Calculated properties

amorphous InGaZnO4 of low density (4.75 g/cm³), O atom (neighbours Zn at 1.99 Å (which has 4 O), Zn at 2.12 Å (4 O), In at 2.13 Å (3 O), In at 2.19 Å (5 O); 2.62 Å from the defect) at an O vacancy (charge +1; the missing O was bonded to 3 In and 1 Ga; nearest metals In at 2.3 Å, Ga at 2.3 Å, In at 2.4 Å, In at 2.5 Å and In at 3.6 Å) / HSE06 on r2SCAN geometries (remark: a learned potential made the glass; this form is never the stable one in HSE06) / net s spin on the atom (in its PAW sphere) 0.005 electrons / net p spin on the atom (in its PAW sphere) 0.050 electrons